First-principles data

Crystal, Space group, Case, Theory, Remark, Result
InGaZnO4, -, "recoil event initiated on the oxygen sublattice, layered Ga/Zn-ordered structure (b < a < c), 2 Ga + 2 Zn bonded neighbours, 182-atom box, T = 0 K, kick [-0.03 -1 -0.16], 44° off the nearest bond direction, miss distance 0.7 Å to the Ga atom 3.9 Å ahead", r²SCAN molecular dynamics, "this method missed its lab check in oxides; may be off, as a trajectory didn't conserve energy well; may depend on the k-points and the cell's size", Ed (any lasting lattice damage) 16.4 eV; threshold displacement energy for Frenkel pair formation (not necessarily involving the struck atom) 16.4 eV
GaP, #216, "recoil event initiated on the phosphorus sublattice, PKA coordinated by 4 Ga, 144-atom supercell, 0 K, recoil direction [-0.2 -1 -0.57], 29° from the direction to a bonded neighbor, impact parameter 1.1 Å with the Ga atom 2.1 Å ahead", r²SCAN molecular dynamics, "not checked against measurements; may be off, as a trajectory didn't conserve energy well; a repeat with smaller time steps gave another threshold", threshold displacement energy for Frenkel pair formation (not necessarily involving the struck atom) 41.0 eV
SiC, #186, "recoil event initiated on the carbon sublattice, primary knock-on atom with 4 bonds to silicon on one of the crystallographically distinct 4H sites, supercell of 192 atoms at 0 K, launched in the [0.45 0.55 -1 0.12] direction, 26° from head-on to a bonded atom, along a line missing the carbon atom 3.0 Å ahead by 0.8 Å", r²SCAN molecular dynamics, not checked against measurements, Ed (any lasting lattice damage) 49.1 eV
Al2O3, -, "recoil event initiated on the aluminum sublattice, corundum, PKA CN = 6 (O), N = 190 atoms, T = 0 K, impulse ~3° off [000-1] and 61° off a PKA→ligand vector, impact parameter b = 0.2 Å for the Al atom 3.8 Å ahead", r²SCAN molecular dynamics, this method missed its lab check in oxides; an atom ends near the limit at which its site counts as vacant; there may be one vacancy fewer, threshold displacement energy for Frenkel pair formation (not necessarily involving the struck atom) 59.0 eV